First-principles data

According to r2SCAN meta-GGA, an O atom (bonded to 1 In, 2 Ga and 1 Zn; 2.91 Å from the defect) at interstitial H (charge -1; as H on metal; nearest metals In at 1.8 Å, Zn at 2.0 Å, In at 2.2 Å, In at 2.7 Å and Zn at 2.8 Å) in amorphous form of InGaZnO$_4$ (remark: not checked against measurements; a learned potential made the glass; usually not the lowest form at this charge; without the cell's charged background, about 0.2 eV higher per unit of positive charge; with the core hole its sign may differ) has a ΔE$_B$(O 1s, initial state) with respect to the pristine-film O average of -0.11 eV and an initial-state O 1s core-level shift (CLS) from the same atom's binding energy in the pristine structure of -0.04 eV.